- cubic InPd3 (space group Pm-3m, No. 221), point defect Sr_In, substituted fraction x = 1/8: DFT-PBEsol average DOS within approximately ±0.4 eV of the Fermi level 0.738 states/eV per atom